Simulation summary

gas-phase reaction SiCl2(CH3)2 → C2H6 + SiCl2 by ωB97M(2)//PBE0-D3(BJ) (remark: not checked against measurements) => 298 K enthalpy of reaction 213.7 kJ/mol
alpha-Ti (space group P63/mmc), Ge on Ti's site next to a vacancy of Ti, in the lowest form on its migration path by r2SCAN (remark: a rival form or path lies close; the same calculation in PBEsol missed its lab check) => algebraically smallest eigenvalue of P_ij, the elastic dipole tensor (positive if the crystal expands) -10.6 eV, median of the three elastic dipole tensor eigenvalues (positive when the crystal tends to expand) -7.9 eV, largest principal value of the elastic dipole tensor (positive for lattice expansion) -5.5 eV